DFT results

the gas-phase dissociative electron attachment e⁻ + CF3I → CF2I⁻ + F by r2SCAN-D4//ωB97X-D3(BJ) (remark: not checked against measurements) => thermodynamic threshold (T = 0 K) 2.67 eV
the gas-phase dissociative electron attachment e⁻ + SnH2(OH) → SnH(OH) + H⁻ by ωB97M-V//ωB97X-D3(BJ) (remark: not checked against measurements) => thermodynamic threshold (T = 0 K) 0.74 eV